Computed values

Ge [I4/mmm], (100) surface, 10.3 Å film, hydrogen-capped
functional: AM05
conduction band minimum below the vacuum level: 3.42 eV

Pb2SeSO6 [No. 6]
functional: WC
electron effective mass: 0.58 m_0

In3GaAs2Sb2 [No. 160], neutral In-site vacancy (V_In) (next to 3 As and 1 Sb), 32 atoms per supercell, pure elements as reference
functional: MACE-MPA-0 (machine-learned potential)
defect formation enthalpy ΔHf: 1.59 eV

In4GaSb2As3 [No. 8]
functional: GGA-PBEsol
alloy formation enthalpy from the Imm2 parent compounds In4GaSb5 and In4GaAs5: 8.875 meV atom⁻¹

IrCuAl4 [I422], Ru substituting for Ir, 1 in 4
functional: MACE-MPA-0 (machine-learned potential)
substitution energy: 0.46 eV

(100) In3Ga2PAs4 surface [No. 44], 6.3 Å thick layer
functional: GGA-PBE
conduction band minimum below the vacuum level: 4.52 eV

MgZn5O6 [Cm], neutral Zn interstitial, 24-atom cell
functional: GGA-PBE
theoretical maximum bandgap in the neighbourhood of the Fermi energy: 0.530 eV
theoretical HOMO-LUMO energy gap ΔEHL: 0.368 eV

monoclinic HfO2 [P21/c], (001) surface, 10.5 Å film
functional: DFT-LDA
VBM depth below vacuum: 7.40 eV

Zr2SiGeO8 [No. 82]
functional: rigid-ion Morse (force field)
alloy formation enthalpy from the I41/a parent compounds ZrGeO4 and ZrSiO4: 4.209 meV atom⁻¹

GaAl2N3 [No. 186], Al-site Ge (Ge_Al) (site 2 of 2), substitution level 1/16
functional: GGA-PBE
substitution energy: 4.48 eV

Hf3AlN [No. 63], N-site C (C_N), substitution level 1/6
functional: GGA-PBEsol
lattice parameter along the a axis: 3.285 angstrom
b: 11.31 angstrom
c-axis lattice parameter: 8.840 angstrom
mean dopant–neighbour distance over the 6 closest atoms: 2.244 angstrom
ΔV/V (per-atom volumes): 0.669 %

(100) D022 VPt3 surface [No. 139], 3.8 Å thick layer
functional: GGA-PBEsol
average nearest-neighbor distance ⟨dNN⟩: 2.527 angstrom
film thickness (nucleus to nucleus): 2.271 angstrom
smallest interatomic separation: 2.491 angstrom

vacancy-ordered double perovskite cesium hexachlorotellurate(IV) [No. 225], (111) surface, 12.5 Å thick layer
functional: HSE
conduction band minimum below the vacuum level: 3.08 eV

HfTiN [Cmmm], neutral Ti-on-Hf antisite, 24-atom cell
functional: optB88-vdW
N(E) within ~0.4 eV of EF: 0.506 states/eV per atom

Si4Ge3C [No. 215], Ge-site N (N_Ge), substitution level 1/12
functional: PET-OMat-S (machine-learned potential)
substitution energy: 0.18 eV

SnGe6Pb [No. 156], Ge-site Ga (Ga_Ge) (site 4 of 6), substitution level 1/24
functional: DFT-LDA
N(E) within ~0.4 eV of EF: 0.123 states/eV per atom